Calculated properties

Crystal & Space group & Theory & Remark & Result \\
\hline
RbAgCdTe2 & I-4m2 & WC & - & hole effective mass m$_{h}$* harmonically averaged over directions 0.973 m₀ \\
dicesium zinc tetrachloride & I4/mmm, no. 139 & PBEsol+D3(BJ) & - & hole effective mass m$_{h}$* harmonically averaged over directions 0.886 m₀; polycrystalline shear modulus in the Voigt-Reuss-Hill approximation 6.74 GPa; Hill-averaged Young's modulus 18.60 GPa; elastic modulus C$_{11}$ 43.21 GPa; elastic modulus C$_{12}$ 14.31 GPa \\
LiNa$_{2}$OCl & P4/mmm, no. 123 & r2SCAN & doubtful & hole effective mass m$_{h}$* harmonically averaged over directions 3.002 m₀ \\
Al6P5As & P3m1 & MS2 & - & hole effective mass m$_{h}$* harmonically averaged over directions 0.432 m₀ \\
Ag$_{2}$SrO$_{2}$ & I4$_{1}$/amd, no. 141 & r²SCAN+D4 & - & hole effective mass m$_{h}$* harmonically averaged over directions 0.568 m₀ \\
Zn$_{3}$SbI$_{3}$ & Pm, no. 6 & r2SCAN & - & hole effective mass m$_{h}$* harmonically averaged over directions 0.273 m₀ \\
HfBa$_{2}$Se$_{4}$ & I4/mmm, no. 139 & PBEsol+D3(BJ) & - & hole effective mass m$_{h}$* harmonically averaged over directions 0.691 m₀; polycrystalline shear modulus in the Voigt-Reuss-Hill approximation 26.97 GPa; Hill-averaged Young's modulus 70.06 GPa; elastic modulus C$_{11}$ 126.7 GPa; elastic modulus C$_{12}$ 21.40 GPa \\
Sn$_{2}$RbCsO$_{3}$ & R$\bar{3}$m, no. 166 & PBEsol & - & hole effective mass m$_{h}$* harmonically averaged over directions 0.208 m₀; polycrystalline shear modulus in the Voigt-Reuss-Hill approximation 19.64 GPa; Hill-averaged Young's modulus 46.46 GPa; elastic modulus C$_{11}$ 77.04 GPa; elastic modulus C$_{12}$ 21.46 GPa \\
IrNaS$_{2}$ & R3m, no. 160 & BLYP & - & hole effective mass m$_{h}$* harmonically averaged over directions 1.089 m₀ \\
MgNa$_{2}$SiTe$_{4}$ & I$\bar{4}$, no. 82 & PBEsol & - & hole effective mass m$_{h}$* harmonically averaged over directions 0.469 m₀ \\
SrSeS & Cmcm & rev-vdW-DF2 & - & hole effective mass m$_{h}$* harmonically averaged over directions 0.572 m₀ \\
Mg2Bi2S4IBr & Cm & r2SCAN & doubtful & hole effective mass m$_{h}$* harmonically averaged over directions 0.985 m₀ \\
CuSiPS & R3m, no. 160 & r2SCAN & - & hole effective mass m$_{h}$* harmonically averaged over directions 0.504 m₀ \\
InAl3P2Sb2 & P3m1 & PBEsol & doubtful: the gap is so narrow that the bands may be inverted & hole effective mass m$_{h}$* harmonically averaged over directions 0.233 m₀ \\
Zn$_{2}$CdBe$_{2}$S$_{5}$ & R3m, no. 160 & PBEsol & - & hole effective mass m$_{h}$* harmonically averaged over directions 0.646 m₀ \\
RhBiBr$_{6}$ & C2, no. 5 & LDA & doubtful & hole effective mass m$_{h}$* harmonically averaged over directions 1.685 m₀ \\